{"formula": "one W atom on free-standing monolayer 1T-HfS2 with one S vacancy in the upper face", "case": "where it lands from below", "xc": "r²SCAN+rVV10", "remark": "the spin state depends on the k-mesh", "Hirshfeld atomic spin moment, W [μ_B]": 0.49, "net magnetic moment (spin) [μ_B]": 2}
{"formula": "single W atom on freestanding 1H-NbS2 monolayer with an S divacancy formed by removing the top and bottom S atoms of one column", "case": "at its adsorption site", "xc": "rev-vdW-DF2", "remark": "the spin state depends on the k-mesh", "Hirshfeld atomic spin moment, W [μ_B]": 0.13, "net magnetic moment (spin) [μ_B]": 0.33}
{"formula": "one W atom on free-standing pristine monolayer 1T-PtSe2", "case": "at the transition state for passing through", "xc": "r²SCAN+rVV10", "remark": "the spin state depends on the k-mesh", "Hirshfeld atomic spin moment, W [μ_B]": 0.88, "net magnetic moment (spin) [μ_B]": 2}